NaPdPtZn3 (space group P-6m2, #187) | r2SCAN | ρ: 8.42 g/cc | energy relative to competing phases: 18 meV per atom | E_coh per atom: 3.00 eV per atom | density of states at the Fermi energy: 0.21 per eV per atom
La5Pt2Sn (space group I4/mcm, #140), spin-unpolarized | PBE | ρ: 8.34 g/cc | E_coh per atom: 5.27 eV per atom | density of states at the Fermi energy: 0.94 per eV per atom
TiTcO4 (space group I4_1md, #109) | r2SCAN | ρ: 5.40 g/cc | energy relative to competing phases: 10 meV per atom | E_coh per atom: 6.20 eV per atom
Ni6Sb2O11 (space group P-1, #2) | r²SCAN+U | ρ: 6.14 g/cc